With revTPSS, we obtain for cubic Co5Zr (F-43m, No. 216) a D(E) averaged from about 0.4 eV below to about 0.4 eV above EF of 1.293 states/eV per atom, a spin polarization P close to the Fermi level of -70.74 % and a largest atomic spin magnetic moment of 1.714 μ_B.
With r²SCAN+SOC, we obtain for Si replacing Al (site 2 of 6) in trigonal Al6Cu3Ag (P3m1, No. 156) (1 out of 18) a D(E) averaged from about 0.4 eV below to about 0.4 eV above EF of 0.262 states/eV per atom.
Calculations on a neutral C vacancy (site 2 of 2) in W4C3 (I4/mmm) (35-atom cell) with PBEsol yield a D(E) averaged from about 0.4 eV below to about 0.4 eV above EF of 0.415 states/eV per atom.
With rVV10, we obtain for K substituting for La in LaCo2BP (I4mm) (1 in 5) a D(E) averaged from about 0.4 eV below to about 0.4 eV above EF of 0.585 states/eV per atom.
With LDA, we obtain for V2WFe (Fm-3m) (remark: doubtful: the average over energy may be far from the value at the Fermi level itself, and can even change the other way) a D(E) averaged from about 0.4 eV below to about 0.4 eV above EF of 0.873 states/eV per atom.
Calculations on rhombohedral Ti3ZrSe8 (R-3m, No. 166) with rVV10 yield a D(E) averaged from about 0.4 eV below to about 0.4 eV above EF of 0.319 states/eV per atom, a Hill-averaged shear modulus GH of 13.59 GPa, a Hill-averaged Young's modulus of 36.04 GPa, an elastic constant C11 of 98.72 GPa, an elastic constant C12 of 24.57 GPa and an elastic constant C13 of 14.00 GPa.
With PBEsol, we obtain for Bi replacing Ta (6-fold site) in epsilon-tantalum nitride (P-62m, No. 189) (1 out of 18) a D(E) averaged from about 0.4 eV below to about 0.4 eV above EF of 0.143 states/eV per atom.
With LDA, we obtain for Sb replacing Mo (site 2 of 3) in trigonal Mo3TiSe2Te6 (P3m1, No. 156) (Sb doping level: 16.7%) a D(E) averaged from about 0.4 eV below to about 0.4 eV above EF of 0.345 states/eV per atom.
With HSE06, we obtain for a neutral La antisite on the Pd site in tetragonal Pd2ScLa (P4/mmm, No. 123) (calculated in a cell of 32 atoms) a D(E) averaged from about 0.4 eV below to about 0.4 eV above EF of 0.690 states/eV per atom.
With r2SCAN, we obtain for Ag replacing Ir (site 2 of 4) in monoclinic InIr8La3 (Cm, No. 8) (1 out of 24) a D(E) averaged from about 0.4 eV below to about 0.4 eV above EF of 0.812 states/eV per atom.
Calculations on cubic Ga3AlRu4Mn4Nb4 (P-43m, No. 215) with OFR2 yield a D(E) averaged from about 0.4 eV below to about 0.4 eV above EF of 0.767 states/eV per atom, a spin polarization P close to the Fermi level of -76.00 % and a largest atomic spin magnetic moment of 1.044 μ_B.
Calculations on Mn substituting for V in Nb2VW (P4/mmm) (1 in 8) with HSE06 (remark: not the ground state; doubtful) yield a D(E) averaged from about 0.4 eV below to about 0.4 eV above EF of 0.935 states/eV per atom.